Calculated properties

According to PBE, tetragonal Cu5Ni4BaGe4 in No. 140 has a volume per atom of 14.6 Å³/atom.
According to PBEsol, monoclinic ordered Ge0.25Si0.75O2 in No. 12 ((100) biaxial strain, ε = +1.5%) has a volume per atom of 8.4 Å³/atom.
At the vdW-DF-C09 level, trigonal TaWSTe3 in No. 156 (under 4 GPa pressure) shows a volume per atom of 22.0 Å³/atom.
According to PBE, trigonal InScYN3 in No. 156 has a volume per atom of 13.0 Å³/atom.
At the PBEsol level, monoclinic ordered Hg0.75Zn0.25Se0.5Te0.25S0.25 in No. 6 shows a volume per atom of 27.7 Å³/atom.
According to PBE, hexagonal Cs3Bi (caesium bismuthide) in No. 194 has a volume per atom of 58.5 Å³/atom.
According to LDA, InAlP2 in P-4m2 (-0.8% biaxial strain in the (001) plane) has a volume per atom of 22.1 Å³/atom.
According to PET-OMat-S (machine-learned potential), tetragonal Ni5Pt2Fe in No. 123 ((001) biaxial strain, ε = -0.75%) has a volume per atom of 12.1 Å³/atom.